Calculated properties

At the PW91 level, La3Ta2N3O4 (I-4m2) (-2.25% uniaxial strain along [110], other dimensions held) shows a D(E) averaged from about 0.4 eV below to about 0.4 eV above EF of 0.255 states/eV per atom.
According to PET-OMAD-S (machine-learned potential), InGa₅SbAs₅ (P3m1) has an average volume per atom of 24.6 Å3/atom.